formula  case  functional  remark  quadrupole coupling C_Q of ¹¹⁵In [MHz]
a-In-Zn-O (cation ratio In:Zn = 5:1)  In atom (bonded to 6 O; 3.82 Å from the defect) at an O vacancy (charge 0; the missing O was bonded to 1 In and 2 Zn; nearest metals Zn at 1.6 Å, Zn at 1.6 Å, In at 1.8 Å, In at 3.1 Å and In at 3.6 Å)  LAK on r2SCAN geometries  such values missed their lab check, which had only other elements; a learned potential made the glass  -229